Relaxed structures from a DFT study of these cases:
- MoO2Cl2 adsorbed on a full inhibitor layer of aniline (bound by aniline → C6H6N* + ½ H2; 3.9 per nm²) on Mo(110), with half a layer of O in threefold hollows (2×1)
- the reaction MoO2Cl2 → MoO2Cl* + Cl* at a full inhibitor layer of aniline (bound by aniline → C6H6N* + ½ H2; 3.9 per nm²) on Mo(110), with half a layer of O in threefold hollows (2×1)
- the reaction MoO2Cl2 → MoOCl2* + O* at a full inhibitor layer of aniline (bound by aniline → C6H6N* + ½ H2; 3.9 per nm²) on Mo(110), with half a layer of O in threefold hollows (2×1)
- the reaction [C6H6N]* + MoO2Cl2 → Cl* + [C6H6N]MoO2Cl at a full inhibitor layer of aniline (bound by aniline → C6H6N* + ½ H2; 3.9 per nm²) on Mo(110), with half a layer of O in threefold hollows (2×1)
- MoO2Cl2 adsorbed on a full inhibitor layer of aniline (bound by aniline → C6H6N* + ½ H2; 3.9 per nm²), less one molecule per cell, on Mo(110), with half a layer of O in threefold hollows (2×1)
- the reaction MoO2Cl2 → MoO2Cl* + Cl* at a full inhibitor layer of aniline (bound by aniline → C6H6N* + ½ H2; 3.9 per nm²), less one molecule per cell, on Mo(110), with half a layer of O in threefold hollows (2×1)
- the reaction [C6H6N]* + MoO2Cl2 → Cl* + [C6H6N]MoO2Cl at a full inhibitor layer of aniline (bound by aniline → C6H6N* + ½ H2; 3.9 per nm²), less one molecule per cell, on Mo(110), with half a layer of O in threefold hollows (2×1)

They can include metastable forms and reference structures, such as a clean host or a free molecule. Learned potentials proposed many of the starting structures, and made any amorphous part.

A slab (C42Cl2H42Mo105N7O15), relaxed in r2SCAN+rVV10 with the first 52 atoms held:
213
Lattice="13.7045 0 0 -5.4097 13.2607 0 0 0 30" pbc="T T F"
Mo 2.164 0.51 6
Mo 9.016 0.51 6
Mo -0.361 1.53 6
Mo 6.492 1.53 6
Mo 3.967 2.55 6
Mo 10.819 2.55 6
Mo 1.443 3.57 6
Mo 8.295 3.57 6
Mo -1.082 4.59 6
Mo 5.77 4.59 6
Mo 3.246 5.61 6
Mo 10.098 5.61 6
Mo 0.721 6.63 6
Mo 7.573 6.63 6
Mo -1.803 7.65 6
Mo 5.049 7.65 6
Mo 2.525 8.671 6
Mo 9.377 8.671 6
Mo 0 9.691 6
Mo 6.852 9.691 6
Mo -2.525 10.711 6
Mo 4.328 10.711 6
Mo 1.803 11.731 6
Mo 8.655 11.731 6
Mo -0.721 12.751 6
Mo 6.131 12.751 6
Mo 0 0 8.223
Mo 6.852 0 8.223
Mo 4.328 1.02 8.223
Mo 11.18 1.02 8.223
Mo 1.803 2.04 8.223
Mo 8.655 2.04 8.223
Mo -0.721 3.06 8.223
Mo 6.131 3.06 8.223
Mo 3.606 4.08 8.223
Mo 10.459 4.08 8.223
Mo 1.082 5.1 8.223
Mo 7.934 5.1 8.223
Mo -1.443 6.12 8.223
Mo 5.41 6.12 8.223
Mo 2.885 7.14 8.223
Mo 9.737 7.14 8.223
Mo 0.361 8.161 8.223
Mo 7.213 8.161 8.223
Mo -2.164 9.181 8.223
Mo 4.688 9.181 8.223
Mo 2.164 10.201 8.223
Mo 9.016 10.201 8.223
Mo -0.361 11.221 8.223
Mo 6.492 11.221 8.223
Mo -2.885 12.241 8.223
Mo 3.967 12.241 8.223
Mo 2.198 0.511 10.428
Mo -0.357 1.524 10.437
Mo 10.854 2.563 10.421
Mo 8.286 3.574 10.438
Mo 5.805 4.604 10.413
Mo 3.243 5.618 10.441
Mo 0.751 6.631 10.441
Mo 7.594 6.644 10.447
Mo -1.789 7.643 10.445
Mo 2.55 8.687 10.449
Mo 9.408 8.67 10.419
Mo 6.853 9.685 10.447
Mo 4.363 10.718 10.42
Mo 1.801 11.742 10.43
Mo 9.028 0.518 10.463
Mo 6.482 1.551 10.469
Mo 3.992 2.565 10.451
Mo 1.434 3.565 10.49
Mo -1.053 4.599 10.451
Mo 10.103 5.613 10.492
Mo 5.042 7.651 10.492
Mo 0 9.693 10.486
Mo -2.504 10.712 10.473
Mo 8.674 11.725 10.479
Mo -0.719 12.758 10.474
Mo 6.139 12.762 10.459
Mo 3.795 4.057 12.538
Mo 2.363 10.182 12.542
Mo 8.819 2.007 12.572
Mo 10.445 4.093 12.643
Mo -1.234 6.142 12.64
Mo 7.41 8.113 12.567
Mo 3.971 12.256 12.628
Mo -5.255 13.217 12.59
Mo 11.274 1.064 12.714
Mo 1.759 2.068 12.657
Mo -0.758 3.046 12.728
Mo 6.195 3.061 12.744
Mo 7.882 5.051 12.725
Mo 5.393 6.136 12.664
Mo 2.869 7.106 12.738
Mo 9.77 7.135 12.693
Mo 0.387 8.19 12.658
Mo -2.164 9.195 12.688
Mo 9.019 10.185 12.667
Mo -0.23 11.213 12.732
Mo 6.451 11.176 12.725
Mo -2.81 12.268 12.743
Mo 1.393 13.25 12.741
Mo 4.271 0.998 12.762
Mo 1.14 5.136 12.776
Mo 4.757 9.206 12.784
O 8.486 0.43 13.791
O 3.363 2.561 13.79
O -1.665 4.536 13.81
O 9.517 5.457 13.816
O 6.992 6.591 13.819
O 1.967 8.639 13.816
O -0.536 9.57 13.834
O 8.105 11.619 13.815
O 5.533 12.677 13.811
O 5.903 1.438 13.905
O 0.889 3.436 13.87
O 4.523 7.51 13.874
O -3.131 10.575 13.895
N 12.317 1.808 14.429
N 7.291 3.821 14.436
N 2.277 5.864 14.441
N 1.02 11.858 14.396
N 5.809 10.011 14.472
H 1.944 11.419 14.521
N -1.958 13.158 14.477
Cl -2.423 7.513 14.585
H -0.488 1.43 14.738
H 8.193 3.426 14.714
H 3.157 5.412 14.696
H 6.657 9.555 14.811
H -1.144 12.711 14.895
H 4.698 3.669 15.202
H 9.823 1.232 15.285
H -4.468 12.569 15.274
H -0.246 5.594 15.352
H 3.38 9.414 15.485
C 2.736 0.451 15.583
C 11.664 2.302 15.598
C 6.705 4.32 15.631
C 5.162 10.617 15.597
C 1.734 6.379 15.654
C 0.628 12.15 15.757
C 1.423 0.072 15.871
H 7.262 0.643 15.855
C 10.346 1.955 15.898
C 5.339 4.208 15.89
H 9.629 9.876 15.92
C 0.398 6.187 15.991
C 3.888 10.22 16.002
H -0.624 10.412 15.963
H 6.8 11.942 15.961
H 4.404 1.631 16.213
H -0.309 3.392 16.235
H 3.611 7.218 16.263
N 9.036 9.151 16.331
C 5.822 11.625 16.304
C 3.384 1.347 16.433
H 8.593 5.021 16.381
C 1.187 13.254 16.407
C 12.372 3.127 16.474
C 2.571 7.074 16.532
C -0.218 11.286 16.459
C 7.535 4.915 16.585
H 6.78 7.994 16.878
C 0.763 0.61 16.974
C 9.739 2.454 17.048
C 4.808 4.703 17.077
C 3.29 10.821 17.109
H 13.444 0.314 17.181
C -0.107 6.714 17.173
H 8.717 2.171 17.273
H 3.744 4.613 17.259
O 10.146 6.517 17.289
C 8.139 9.602 17.32
H -1.152 6.557 17.41
H 2.305 10.496 17.422
C 5.216 12.227 17.393
C 2.731 1.854 17.546
C 11.763 3.609 17.623
C 6.999 8.809 17.562
C 6.303 0.234 17.741
C 2.063 7.584 17.717
C 1.412 1.502 17.816
C 7.003 5.377 17.78
Mo 9.934 8.115 17.808
C -0.504 11.539 17.798
C 3.949 11.827 17.802
C 10.44 3.285 17.91
H 5.728 13.025 17.92
C 5.635 5.287 18.028
C 0.718 7.419 18.038
O -2.248 8.831 17.962
H -4.391 11.286 17.997
H 6.733 1.099 18.235
H 3.258 2.533 18.206
C 8.436 10.676 18.188
H -1.385 4.26 18.286
H -1.15 10.853 18.331
H 2.718 8.133 18.384
C 0.05 12.639 18.44
H 7.662 5.818 18.52
H 0.894 1.921 18.671
C 6.197 9.068 18.659
H 3.472 12.303 18.651
H 9.961 3.686 18.795
H 5.324 8.452 18.84
H 5.22 5.655 18.96
H 0.315 7.838 18.952
C 7.617 10.925 19.273
C 6.509 10.116 19.518
H -0.18 12.832 19.482
H 7.849 11.744 19.943
Cl 9.224 7.834 19.982
H 5.878 10.314 20.376

A slab (C36ClH36Mo104N6O13), relaxed in r2SCAN+rVV10 with the first 52 atoms held:
196
Lattice="13.7045 0 0 -5.4097 13.2607 0 0 0 30" pbc="T T F"
Mo 2.164 0.51 6
Mo 9.016 0.51 6
Mo -0.361 1.53 6
Mo 6.492 1.53 6
Mo 3.967 2.55 6
Mo 10.819 2.55 6
Mo 1.443 3.57 6
Mo 8.295 3.57 6
Mo -1.082 4.59 6
Mo 5.77 4.59 6
Mo 3.246 5.61 6
Mo 10.098 5.61 6
Mo 0.721 6.63 6
Mo 7.573 6.63 6
Mo -1.803 7.65 6
Mo 5.049 7.65 6
Mo 2.525 8.671 6
Mo 9.377 8.671 6
Mo 0 9.691 6
Mo 6.852 9.691 6
Mo -2.525 10.711 6
Mo 4.328 10.711 6
Mo 1.803 11.731 6
Mo 8.655 11.731 6
Mo -0.721 12.751 6
Mo 6.131 12.751 6
Mo 0 0 8.223
Mo 6.852 0 8.223
Mo 4.328 1.02 8.223
Mo 11.18 1.02 8.223
Mo 1.803 2.04 8.223
Mo 8.655 2.04 8.223
Mo -0.721 3.06 8.223
Mo 6.131 3.06 8.223
Mo 3.606 4.08 8.223
Mo 10.459 4.08 8.223
Mo 1.082 5.1 8.223
Mo 7.934 5.1 8.223
Mo -1.443 6.12 8.223
Mo 5.41 6.12 8.223
Mo 2.885 7.14 8.223
Mo 9.737 7.14 8.223
Mo 0.361 8.161 8.223
Mo 7.213 8.161 8.223
Mo -2.164 9.181 8.223
Mo 4.688 9.181 8.223
Mo 2.164 10.201 8.223
Mo 9.016 10.201 8.223
Mo -0.361 11.221 8.223
Mo 6.492 11.221 8.223
Mo -2.885 12.241 8.223
Mo 3.967 12.241 8.223
Mo 2.2 0.514 10.427
Mo -0.359 1.527 10.442
Mo 10.857 2.56 10.425
Mo 8.285 3.572 10.44
Mo 5.804 4.603 10.415
Mo 3.238 5.617 10.444
Mo 0.749 6.631 10.441
Mo 7.595 6.642 10.443
Mo -1.791 7.644 10.442
Mo 2.549 8.685 10.449
Mo 9.408 8.669 10.416
Mo 6.853 9.685 10.441
Mo 4.362 10.717 10.422
Mo 1.804 11.742 10.429
Mo 9.031 0.516 10.466
Mo 6.483 1.551 10.47
Mo 3.993 2.566 10.451
Mo 1.433 3.566 10.491
Mo -1.053 4.602 10.46
Mo 10.101 5.611 10.487
Mo 5.039 7.652 10.491
Mo -0.002 9.694 10.485
Mo -2.503 10.715 10.471
Mo 8.674 11.727 10.473
Mo -0.717 12.76 10.472
Mo 6.138 12.761 10.462
Mo 3.792 4.058 12.541
Mo 2.361 10.185 12.544
Mo 8.822 2.003 12.571
Mo 10.446 4.091 12.641
Mo -1.254 6.149 12.631
Mo 7.407 8.116 12.552
Mo 3.98 12.251 12.64
Mo -5.255 13.219 12.588
Mo 11.274 1.052 12.737
Mo 1.76 2.072 12.66
Mo -0.758 3.029 12.739
Mo 7.885 5.044 12.721
Mo 5.386 6.134 12.663
Mo 2.855 7.095 12.745
Mo 9.768 7.142 12.697
Mo 0.374 8.189 12.658
Mo -2.169 9.181 12.688
Mo 9.024 10.193 12.654
Mo -0.227 11.211 12.723
Mo 6.451 11.179 12.721
Mo -2.805 12.279 12.735
Mo 1.396 13.256 12.736
Mo 4.28 1.005 12.76
Mo 6.196 3.066 12.758
Mo 1.124 5.141 12.787
Mo 4.757 9.197 12.776
O 8.486 0.428 13.794
O 3.367 2.562 13.793
O -1.661 4.547 13.803
O 9.52 5.45 13.814
O 6.998 6.598 13.798
O 1.965 8.649 13.808
O -0.543 9.567 13.828
O 8.109 11.619 13.802
O 5.538 12.654 13.843
O 5.914 1.434 13.912
O 0.89 3.435 13.877
O 4.511 7.506 13.87
O -3.12 10.592 13.86
N 7.278 3.854 14.448
N 1.039 11.837 14.379
N 12.295 1.821 14.454
N 2.21 5.907 14.472
N 5.87 9.942 14.451
H 1.993 11.459 14.48
N -1.935 13.154 14.47
Cl -2.558 7.591 14.663
H 6.74 9.48 14.717
H -0.525 1.426 14.784
H 8.161 3.441 14.758
H 3.068 5.437 14.763
H -1.119 12.71 14.886
H 9.813 1.222 15.321
H 4.732 3.585 15.288
H -4.452 12.587 15.251
H -0.339 5.744 15.353
H 3.347 9.691 15.389
C 2.758 0.453 15.572
C 11.626 2.348 15.599
C 6.68 4.443 15.6
C 1.655 6.495 15.647
C 5.326 10.503 15.642
C 0.652 12.09 15.746
C 1.435 0.099 15.839
H 7.328 0.549 15.903
C 10.312 1.988 15.902
C 5.33 4.256 15.894
H -0.652 10.389 15.882
C 0.308 6.358 15.969
C 3.984 10.336 15.984
H 4.445 1.59 16.231
H -0.375 3.499 16.2
H 8.507 5.392 16.198
H 3.537 7.341 16.234
H 7.204 11.366 16.209
C 3.412 1.337 16.43
C 12.306 3.233 16.438
C 7.462 5.238 16.443
C -0.223 11.229 16.414
C 1.235 13.159 16.434
C 2.492 7.225 16.498
C 6.163 11.238 16.487
C 0.763 0.662 16.922
C 9.672 2.551 17.004
C 4.763 4.879 17.002
H 13.436 0.384 17.112
C -0.204 6.971 17.109
C 3.484 10.924 17.144
H 8.649 2.267 17.229
H 3.711 4.729 17.217
H -1.259 6.866 17.336
H 2.444 10.773 17.409
C 2.744 1.878 17.518
C 11.666 3.775 17.543
C 6.89 5.853 17.546
C 1.981 7.811 17.645
C 5.656 11.821 17.636
C 6.35 0.102 17.774
C 1.411 1.559 17.76
C 10.341 3.451 17.823
C 5.536 5.686 17.826
C -0.517 11.451 17.755
C 0.627 7.696 17.952
C 4.31 11.678 17.964
H 3.271 2.556 18.18
H -1.498 4.466 18.181
H 7.503 6.481 18.182
H 6.802 0.936 18.3
H 2.641 8.376 18.291
H -1.201 10.782 18.263
H 6.311 12.399 18.28
C 0.065 12.511 18.439
H 0.885 1.999 18.6
H 9.838 3.889 18.676
H 5.088 6.181 18.679
H 0.228 8.168 18.842
H 3.912 12.143 18.858
H -0.171 12.679 19.483

A slab (C36Cl2H36Mo105N6O15), relaxed in r2SCAN+rVV10 with the first 52 atoms held:
200
Lattice="13.7045 0 0 -5.4097 13.2607 0 0 0 27.5" pbc="T T F"
Mo 2.164 0.51 6
Mo 9.016 0.51 6
Mo -0.361 1.53 6
Mo 6.492 1.53 6
Mo 3.967 2.55 6
Mo 10.819 2.55 6
Mo 1.443 3.57 6
Mo 8.295 3.57 6
Mo -1.082 4.59 6
Mo 5.77 4.59 6
Mo 3.246 5.61 6
Mo 10.098 5.61 6
Mo 0.721 6.63 6
Mo 7.573 6.63 6
Mo -1.803 7.65 6
Mo 5.049 7.65 6
Mo 2.525 8.671 6
Mo 9.377 8.671 6
Mo 0 9.691 6
Mo 6.852 9.691 6
Mo -2.525 10.711 6
Mo 4.328 10.711 6
Mo 1.803 11.731 6
Mo 8.655 11.731 6
Mo -0.721 12.751 6
Mo 6.131 12.751 6
Mo 0 0 8.223
Mo 6.852 0 8.223
Mo 4.328 1.02 8.223
Mo 11.18 1.02 8.223
Mo 1.803 2.04 8.223
Mo 8.655 2.04 8.223
Mo -0.721 3.06 8.223
Mo 6.131 3.06 8.223
Mo 3.606 4.08 8.223
Mo 10.459 4.08 8.223
Mo 1.082 5.1 8.223
Mo 7.934 5.1 8.223
Mo -1.443 6.12 8.223
Mo 5.41 6.12 8.223
Mo 2.885 7.14 8.223
Mo 9.737 7.14 8.223
Mo 0.361 8.161 8.223
Mo 7.213 8.161 8.223
Mo -2.164 9.181 8.223
Mo 4.688 9.181 8.223
Mo 2.164 10.201 8.223
Mo 9.016 10.201 8.223
Mo -0.361 11.221 8.223
Mo 6.492 11.221 8.223
Mo -2.885 12.241 8.223
Mo 3.967 12.241 8.223
Mo 2.202 0.524 10.416
Mo -0.367 1.536 10.443
Mo 3.998 2.572 10.448
Mo 10.852 2.564 10.428
Mo -1.053 4.606 10.449
Mo 5.809 4.599 10.43
Mo 3.247 5.618 10.443
Mo 0.761 6.637 10.432
Mo -1.803 7.643 10.443
Mo 9.412 8.667 10.426
Mo 6.855 9.685 10.442
Mo 1.824 11.727 10.42
Mo -0.727 12.759 10.44
Mo 9.042 0.518 10.468
Mo 6.486 1.539 10.46
Mo 1.439 3.57 10.483
Mo 8.285 3.563 10.467
Mo 10.087 5.605 10.499
Mo 7.602 6.633 10.456
Mo 5.041 7.659 10.504
Mo 2.555 8.683 10.46
Mo 0.003 9.693 10.488
Mo -2.522 10.721 10.451
Mo 4.359 10.712 10.451
Mo 8.67 11.733 10.465
Mo 6.137 12.772 10.459
Mo 3.787 4.061 12.548
Mo 7.421 8.118 12.549
Mo 6.847 0.024 12.622
Mo 8.845 1.962 12.591
Mo 1.788 2.064 12.649
Mo -1.256 6.086 12.556
Mo 9.034 10.207 12.64
Mo -0.287 11.193 12.607
Mo 4.033 12.272 12.646
Mo -5.237 13.24 12.569
Mo 4.302 0.994 12.737
Mo -0.733 3.033 12.719
Mo 10.421 4.076 12.672
Mo 5.379 6.138 12.673
Mo 0.36 8.19 12.656
Mo -2.202 9.136 12.724
Mo 2.365 10.262 12.662
Mo 6.48 11.202 12.726
Mo -2.789 12.284 12.722
Mo 11.269 1.056 12.768
Mo 6.19 3.072 12.785
Mo 7.888 5.041 12.768
Mo 1.153 5.142 12.777
Mo 2.837 7.134 12.752
Mo 9.794 7.149 12.789
Mo 4.77 9.208 12.788
O 3.393 2.526 13.794
O -1.678 4.546 13.792
O 6.993 6.603 13.808
O 1.962 8.669 13.818
O -0.555 9.589 13.806
O -3.119 10.625 13.83
O 8.15 11.667 13.785
O 5.946 1.359 13.885
O 0.916 3.437 13.858
O 9.543 5.455 13.884
O 4.499 7.518 13.87
O 1.248 11.596 13.944
O 5.554 12.649 13.879
O 8.397 0.336 13.979
N 12.399 1.788 14.439
N 6.105 9.837 14.373
N -1.792 13.058 14.432
N 7.184 3.889 14.496
N 2.151 5.958 14.481
N -2.81 7.93 14.45
H 6.997 9.327 14.472
H -0.422 1.326 14.675
H 8.011 3.408 14.85
H -1.947 7.472 14.756
H -0.989 12.545 14.811
H 3.01 5.552 14.852
H 4.584 3.707 15.216
H -0.338 5.322 15.321
H 9.863 1.921 15.402
H -4.199 12.29 15.391
H 8.414 7.572 15.489
Mo 2.125 12.506 15.528
C 2.94 0.295 15.598
C 6.549 4.482 15.626
C 1.426 6.532 15.576
C -3.369 8.538 15.62
C 11.951 2.368 15.661
C 5.768 10.12 15.749
H 6.7 12.052 15.79
C 5.179 4.351 15.852
C 0.117 6.143 15.859
C 10.606 2.416 16.019
H 4.932 8.177 16.022
C 9.026 8.288 16.027
H -1.555 9.608 16.032
C -3.721 13.068 15.972
H 4.591 1.55 16.145
H 3.033 7.83 16.126
H 0.251 2.868 16.24
O 3.305 11.606 16.253
C 3.602 1.205 16.423
H 8.391 5.296 16.362
C 2.03 7.511 16.366
C -2.565 9.403 16.368
C 6.185 11.298 16.368
C -0.794 2.905 16.524
C 7.326 5.195 16.542
C 5.154 9.122 16.501
Cl 7.44 1.232 16.71
Cl 0.24 11.766 16.697
C -0.585 6.751 16.899
C 4.589 4.95 16.963
H 3.525 4.821 17.137
H -1.598 6.428 17.113
C 1.1 0.244 17.156
C 10.226 3.036 17.205
C 8.531 8.908 17.174
C 1.328 8.114 17.397
H -5.274 13.103 17.446
H 9.18 3.058 17.479
H 7.517 8.705 17.492
C -3.068 10.019 17.501
C 3.01 1.631 17.603
C -1.179 3.505 17.711
C 6.735 5.779 17.652
C 0.014 7.743 17.664
C 5.928 11.492 17.717
C 5.362 5.668 17.864
C 4.898 9.326 17.85
C 9.326 9.777 17.906
C 1.756 1.154 17.973
H 1.801 8.903 17.972
C 11.179 3.588 18.051
H -2.44 10.709 18.053
H 3.544 2.325 18.241
H 6.228 12.422 18.188
H -0.422 3.928 18.362
H 7.351 6.331 18.353
H 4.412 8.545 18.424
H -0.543 8.23 18.455
C 5.273 10.517 18.461
H 4.905 6.12 18.735
H 8.926 10.265 18.787
H 1.296 1.486 18.897
H 10.875 4.064 18.976
H 5.064 10.682 19.511

A slab (C36Cl2H36Mo105N6O15, net moment 0.9 μB), relaxed in r2SCAN+rVV10 with the first 52 atoms held:
200
Lattice="13.7045 0 0 -5.4097 13.2607 0 0 0 27.5" pbc="T T F"
Mo 2.164 0.51 6
Mo 9.016 0.51 6
Mo -0.361 1.53 6
Mo 6.492 1.53 6
Mo 3.967 2.55 6
Mo 10.819 2.55 6
Mo 1.443 3.57 6
Mo 8.295 3.57 6
Mo -1.082 4.59 6
Mo 5.77 4.59 6
Mo 3.246 5.61 6
Mo 10.098 5.61 6
Mo 0.721 6.63 6
Mo 7.573 6.63 6
Mo -1.803 7.65 6
Mo 5.049 7.65 6
Mo 2.525 8.671 6
Mo 9.377 8.671 6
Mo 0 9.691 6
Mo 6.852 9.691 6
Mo -2.525 10.711 6
Mo 4.328 10.711 6
Mo 1.803 11.731 6
Mo 8.655 11.731 6
Mo -0.721 12.751 6
Mo 6.131 12.751 6
Mo 0 0 8.223
Mo 6.852 0 8.223
Mo 4.328 1.02 8.223
Mo 11.18 1.02 8.223
Mo 1.803 2.04 8.223
Mo 8.655 2.04 8.223
Mo -0.721 3.06 8.223
Mo 6.131 3.06 8.223
Mo 3.606 4.08 8.223
Mo 10.459 4.08 8.223
Mo 1.082 5.1 8.223
Mo 7.934 5.1 8.223
Mo -1.443 6.12 8.223
Mo 5.41 6.12 8.223
Mo 2.885 7.14 8.223
Mo 9.737 7.14 8.223
Mo 0.361 8.161 8.223
Mo 7.213 8.161 8.223
Mo -2.164 9.181 8.223
Mo 4.688 9.181 8.223
Mo 2.164 10.201 8.223
Mo 9.016 10.201 8.223
Mo -0.361 11.221 8.223
Mo 6.492 11.221 8.223
Mo -2.885 12.241 8.223
Mo 3.967 12.241 8.223
Mo 2.203 0.525 10.416
Mo -0.367 1.537 10.444
Mo 3.999 2.571 10.448
Mo 10.852 2.564 10.429
Mo -1.054 4.606 10.449
Mo 5.81 4.599 10.431
Mo 3.245 5.617 10.444
Mo 0.76 6.637 10.432
Mo -1.804 7.643 10.444
Mo 9.413 8.668 10.426
Mo 6.855 9.684 10.442
Mo 4.36 10.71 10.448
Mo 1.824 11.726 10.42
Mo -0.724 12.758 10.441
Mo 9.042 0.518 10.469
Mo 6.486 1.54 10.46
Mo 1.439 3.57 10.483
Mo 8.284 3.562 10.47
Mo 10.088 5.605 10.498
Mo 7.602 6.633 10.456
Mo 5.04 7.657 10.504
Mo 2.554 8.682 10.46
Mo 0.002 9.693 10.489
Mo -2.52 10.721 10.451
Mo 8.671 11.733 10.465
Mo 6.14 12.774 10.454
Mo 3.79 4.059 12.548
Mo 7.421 8.118 12.549
Mo 6.851 0.017 12.624
Mo 8.843 1.967 12.593
Mo 1.789 2.064 12.649
Mo -1.255 6.086 12.556
Mo 9.032 10.208 12.64
Mo -0.28 11.193 12.61
Mo 4.036 12.275 12.624
Mo -5.236 13.241 12.57
Mo 4.307 0.991 12.74
Mo -0.734 3.031 12.72
Mo 10.418 4.075 12.672
Mo 5.378 6.138 12.673
Mo 0.358 8.191 12.658
Mo -2.203 9.138 12.725
Mo 2.372 10.25 12.664
Mo 6.478 11.203 12.722
Mo -2.79 12.284 12.718
Mo 11.265 1.056 12.766
Mo 6.19 3.067 12.79
Mo 7.886 5.042 12.769
Mo 1.151 5.14 12.777
Mo 2.834 7.133 12.756
Mo 9.792 7.15 12.787
Mo 4.767 9.21 12.789
O 3.395 2.524 13.794
O -1.68 4.545 13.792
O 6.992 6.605 13.809
O 1.96 8.666 13.824
O -0.555 9.591 13.809
O -3.119 10.627 13.829
O 8.146 11.667 13.784
O 5.951 1.349 13.896
O 0.916 3.434 13.858
O 9.542 5.456 13.884
O 4.498 7.52 13.871
O 5.55 12.648 13.871
O 8.387 0.308 13.986
O 1.262 11.61 13.955
N 12.39 1.787 14.439
N 6.094 9.847 14.375
N -1.803 13.061 14.432
N 7.183 3.891 14.499
N 2.146 5.956 14.483
N -2.816 7.932 14.451
H 6.985 9.337 14.481
H -0.432 1.322 14.677
H -1.954 7.474 14.758
H -1.011 12.535 14.815
H 8.015 3.418 14.852
H 3.004 5.548 14.855
H 4.581 3.722 15.216
H -0.345 5.32 15.317
H 9.854 1.912 15.405
H -4.203 12.279 15.395
H 8.404 7.572 15.479
C 2.923 0.302 15.594
C 6.55 4.487 15.628
C 1.419 6.529 15.578
C -3.379 8.539 15.619
Mo 2.062 12.563 15.576
C 11.941 2.367 15.661
C 5.746 10.138 15.747
H 6.684 12.068 15.788
C 5.179 4.364 15.853
C 0.109 6.14 15.857
C 10.596 2.411 16.021
H 4.907 8.199 16.021
C 9.014 8.29 16.019
H -1.568 9.607 16.04
C -3.733 13.064 15.972
H 4.559 1.578 16.132
H 3.025 7.824 16.134
H 0.24 2.877 16.234
O 3.266 11.664 16.26
C 3.575 1.224 16.413
H 8.395 5.293 16.365
C 2.021 7.506 16.37
C -2.578 9.403 16.371
C 6.163 11.317 16.364
C -0.804 2.909 16.521
C 7.329 5.197 16.545
C 5.127 9.145 16.499
Cl 0.189 11.784 16.727
Cl 7.379 1.287 16.754
C -0.595 6.747 16.895
C 4.591 4.966 16.963
H 3.527 4.843 17.137
H -1.609 6.425 17.106
C 1.085 0.24 17.154
C 10.217 3.031 17.208
C 8.512 8.911 17.163
C 1.317 8.109 17.401
H -5.285 13.091 17.447
H 9.172 3.051 17.484
H 7.496 8.708 17.476
C -3.088 10.019 17.501
C 2.981 1.649 17.591
C -1.189 3.509 17.709
C 6.741 5.785 17.654
C 0.001 7.738 17.663
C 5.899 11.516 17.713
C 4.865 9.352 17.847
C 5.367 5.681 17.864
C 9.305 9.779 17.9
C 1.732 1.162 17.966
H 1.789 8.896 17.978
C 11.17 3.587 18.051
H -2.462 10.708 18.057
H 3.508 2.353 18.225
H 6.2 12.446 18.183
H -0.433 3.936 18.357
H 7.359 6.334 18.355
H 4.377 8.572 18.421
H -0.558 8.224 18.454
C 5.241 10.543 18.456
H 4.912 6.136 18.735
H 8.899 10.267 18.778
H 1.269 1.493 18.888
H 10.866 4.063 18.976
H 5.029 10.71 19.505
